{"formula": "Ba2InSbTe5", "sg": "Pnma", "xc": "r2SCAN meta-GGA", "magnetization M [μB/atom]": 0.00}
{"formula": "TlBiTe2", "sg": "R-3m", "xc": "r2SCAN meta-GGA", "minimum anti-site pair energy [eV]": 1.18}